{"formula": "CsRbLi2Zn2O4", "sg": "C222, orthorhombic", "xc": "HSE06", "calculated band-gap energy [eV]": 4.0}
{"formula": "Nb6PdGa", "sg": "Pm-3", "xc": "SOGGA", "calculated band-gap energy [eV]": 0.0}
{"formula": "SnO", "sg": "Pmn21, orthorhombic", "experiment": "SnO (P4/nmm): band gap 0.7 eV (indirect, optical absorption)", "xc": "rVV10", "calculated band-gap energy [eV]": 1.4}
{"formula": "Zn2InGa3O8", "sg": "R-3m, rhombohedral", "xc": "r²SCAN", "calculated band-gap energy [eV]": 2.7}
{"formula": "Mg2Zn2S3Te", "sg": "Amm2", "case": "-2.4% uniaxial strain along [010]", "xc": "PBE0+SOC", "calculated band-gap energy [eV]": 2.6}
{"formula": "ScRuIn", "sg": "I4mm, tetragonal", "xc": "revPBE0", "calculated band-gap energy [eV]": 1.4}
{"formula": "YNiHgGe2", "sg": "I-4m2, tetragonal", "case": "on the lattice of YNiHgSi2", "xc": "r²SCAN", "calculated band-gap energy [eV]": 0.0}
{"formula": "La3YS6", "sg": "P3m1, trigonal", "xc": "HSE06", "calculated band-gap energy [eV]": 3.0}